Calculated properties

gas-phase dissociation TiCp(OMe)2 → Ti(OMe)2 + Cp by PBE0-D3(BJ)//ωB97X-D3(BJ) (remark: not checked against measurements) => dissociation energy at 0 K 3.97 eV